Calculated properties

HISS+SOC gives the hafnium nickel titanium silicide HfNiTi₂Si₄ (Pm) an atomic volume of 15.0 Å³ per atom.

DFT-LDA gives SeAs2O6F2 (P-3) an atomic volume of 13.4 Å³ per atom.

LAK gives ordered Ti₃In₀.₅Ga₀.₅N (Fm3̄m) an atomic volume of 14.7 Å³ per atom.

hybrid DFT (HSE06) predicts that the calcium iridium indium nitride Ca₂IrInN (P4/mmm) has an atomic volume of 20.0 Å³ per atom.